Within harmonic transition-state theory on optB88-vdW//rev-vdW-DF2, conversion of the ring species cyclo[C(CHCH2)CHCHCHCH]* to cyclo[C(CHCH)CHCHCHCH]* with release of H* onto Rh(111) (remark: the same calculation in rev-vdW-DF2 missed its lab check on barriers) is found to have a decadic logarithm of the forward rate coefficient in s⁻¹ at 200 °C of 7.6, a decadic logarithm of the forward rate coefficient in s⁻¹ at 300 °C of 8.5, a decadic logarithm of the forward rate coefficient in s⁻¹ at 400 °C of 9.2 and a log10(k_rev/s⁻¹) at 300 °C, per site at unit coverages of 8.3. Zr at the [1-210](10-12) STGB in hcp Ru (tilt axis [1-210], boundary plane (10-12)) (substitutional at a Ru site 1.3 Å from the GB plane, one solute per 0.69 nm²) was studied in r2SCAN (remark: this method missed its lab check), where its solute binding energy relative to a substitutional site in bulk Ru, negative if bound equals -0.38 eV.